Bi2OS2 (P4/nmm)
functional: AMSET without the carriers' screening of phonons (r2SCAN's bands fitted to HSE06's, with spin-orbit coupling)
POP share of the total hole scattering rate at 300 K (pure crystal): 93 %
thermoelectric power factor (PF) anisotropy ratio, best/worst axis, with hole doping optimized for the best axis (AMSET, T = 300 K): 1000
peak thermoelectric power factor (PF) for holes along the most favorable axis calculated with AMSET at 300 K: 23.4 μW/(cm K²)
AMSET electrical conductivity at 300 K for a hole concentration of 10¹⁹ cm⁻³: 176 S/cm
hole mobility at p = 10¹⁹ cm⁻³ and 300 K (AMSET): 110 cm²/(V s)

antifluorite magnesium germanide
functional: AMSET without the carriers' screening of phonons (r2SCAN's bands fitted to HSE06's, with spin-orbit coupling)
POP share of the total hole scattering rate at 300 K (pure crystal): 93 %
thermoelectric power factor (PF) anisotropy ratio, best/worst axis, with hole doping optimized for the best axis (AMSET, T = 300 K): 1.0
peak thermoelectric power factor (PF) for holes along the most favorable axis calculated with AMSET at 300 K: 23.3 μW/(cm K²)
AMSET electrical conductivity at 300 K for a hole concentration of 10¹⁹ cm⁻³: 144 S/cm
hole mobility at p = 10¹⁹ cm⁻³ and 300 K (AMSET): 90 cm²/(V s)

stannite Cu2ZnSiTe4 (I-42m)
functional: AMSET without the carriers' screening of phonons (r2SCAN's bands fitted to HSE06's, with spin-orbit coupling)
POP share of the total hole scattering rate at 300 K (pure crystal): 92 %
thermoelectric power factor (PF) anisotropy ratio, best/worst axis, with hole doping optimized for the best axis (AMSET, T = 300 K): 1.1
peak thermoelectric power factor (PF) for holes along the most favorable axis calculated with AMSET at 300 K: 21.4 μW/(cm K²)
AMSET electrical conductivity at 300 K for a hole concentration of 10¹⁹ cm⁻³: 237 S/cm
hole mobility at p = 10¹⁹ cm⁻³ and 300 K (AMSET): 148 cm²/(V s)

Ca4As2S (I-42d)
functional: AMSET without the carriers' screening of phonons (r2SCAN's bands fitted to HSE06's, with spin-orbit coupling)
POP share of the total hole scattering rate at 300 K (pure crystal): 99 %
thermoelectric power factor (PF) anisotropy ratio, best/worst axis, with hole doping optimized for the best axis (AMSET, T = 300 K): 1.0
peak thermoelectric power factor (PF) for holes along the most favorable axis calculated with AMSET at 300 K: 2.7 μW/(cm K²)
AMSET electrical conductivity at 300 K for a hole concentration of 10¹⁹ cm⁻³: 42 S/cm
hole mobility at p = 10¹⁹ cm⁻³ and 300 K (AMSET): 26 cm²/(V s)

Pb5Ti5O14 (P1)
functional: AMSET without the carriers' screening of phonons (r2SCAN's bands fitted to HSE06's, with spin-orbit coupling)
POP share of the total hole scattering rate at 300 K (pure crystal): 69 %
thermoelectric power factor (PF) anisotropy ratio, best/worst axis, with hole doping optimized for the best axis (AMSET, T = 300 K): 3.5
peak thermoelectric power factor (PF) for holes along the most favorable axis calculated with AMSET at 300 K: 3.3 μW/(cm K²)
AMSET electrical conductivity at 300 K for a hole concentration of 10¹⁹ cm⁻³: 5 S/cm
hole mobility at p = 10¹⁹ cm⁻³ and 300 K (AMSET): 3 cm²/(V s)

magnesium germanium arsenide (I-42d)
functional: AMSET without the carriers' screening of phonons (r2SCAN's bands fitted to HSE06's, with spin-orbit coupling)
POP share of the total hole scattering rate at 300 K (pure crystal): 95 %
thermoelectric power factor (PF) anisotropy ratio, best/worst axis, with hole doping optimized for the best axis (AMSET, T = 300 K): 1.6
peak thermoelectric power factor (PF) for holes along the most favorable axis calculated with AMSET at 300 K: 11.6 μW/(cm K²)
AMSET electrical conductivity at 300 K for a hole concentration of 10¹⁹ cm⁻³: 210 S/cm
hole mobility at p = 10¹⁹ cm⁻³ and 300 K (AMSET): 131 cm²/(V s)

zinc-blende BeS (F-43m), temperature: 300, carriers: holes, doping: 19
functional: r2SCAN
POP share of the total hole scattering rate at 300 K (pure crystal): 62 %
hole POP scattering rate at 300 K (undoped crystal): 10.1 per ps
valence-band deformation potential: 2.2 eV
high-frequency dielectric constant ε∞ used in the AMSET calculation: 4.9
static dielectric constant εs (AMSET input): 7.1
effective polar optical phonon energy ħω_po: 83 meV